Simulation summary

Task: estimate the optB86b-vdW result for ordered W0.5Mo0.5SSe in P-6m2.
Answer: E_f -0.8 eV atom⁻¹

Task: estimate the vdW-DF2 result for ordered Sn0.25Si0.25Ge0.5 in R3m.
Answer: E_f 0.1 eV atom⁻¹

Task: estimate the DFT (PBEsol) result for Li2SrCdSb2 in Pmc21.
Answer: E_f -0.7 eV atom⁻¹

Task: estimate the rev-vdW-DF2 result for MoReSe4 in P-6m2.
Answer: E_f -0.4 eV atom⁻¹

Q: What does DFT (LDA) give for AgSb2Au in Cmmm?
A: The E_f is 0.2 eV atom⁻¹.

Q: What does DFT (PBEsol) give for Pb7C in Amm2?
A: The E_f is 0.6 eV atom⁻¹.

Task: estimate the DFT (PBEsol) result for ordered Zr0.25Ti0.75Si in Pmmm.
Answer: E_f -0.6 eV atom⁻¹

Q: What does WC give for Cu2ScGaO4 in P312 (remark: doubtful: it includes the strain energy of another functional's geometry)?
A: The E_f is -1.9 eV atom⁻¹.

Task: estimate the PBE+D3(BJ) result for bismuth monoselenide in P63/mmc.
Answer: E_f -0.2 eV atom⁻¹
Measurements on BiSe (P-3m1) find a formation enthalpy of -46.1 kJ/mol (298.15 K).

Q: What does r2SCAN+rVV10 give for scandium oxide in Pna21?
A: The E_f is -3.8 eV atom⁻¹.
Experiment gives Sc2O3 (Ia-3) a formation enthalpy of -455.4 kcal/mol (298 K).

Q: What does MACE-MPA-0 (machine-learned potential) give for EuPdCdZn in F-43m?
A: The E_f is -0.4 eV atom⁻¹.

Task: estimate the r2SCAN+rVV10 result for ordered AlP0.75Sb0.25 in Amm2 (remark: doubtful: it includes the strain energy of another functional's geometry).
Answer: E_f -0.5 eV atom⁻¹

Q: What does DFT (PBEsol) give for Al2NP in P3m1?
A: The E_f is -0.7 eV atom⁻¹.

Q: What does PBE+U give for Fe3NiTi2O8 in C2/c?
A: The E_f is -2.3 eV atom⁻¹.

Task: estimate the r2SCAN+rVV10 result for ordered Sn0.5Si0.5O2 in Cc (remark: doubtful: it includes the strain energy of another functional's geometry).
Answer: E_f -2.2 eV atom⁻¹

Task: estimate the DFT (PBE) result for ordered Ga0.8Al0.2P in I-4m2.
Answer: E_f -0.5 eV atom⁻¹

Task: estimate the DFT (PBE) result for ordered Ta0.5Nb0.5N in Pmm2 (remark: doubtful: it includes the strain energy of another functional's geometry).
Answer: E_f -1.2 eV atom⁻¹

Q: What does PBE+U give for SrVF6 in Cmme?
A: The E_f is -3.4 eV atom⁻¹.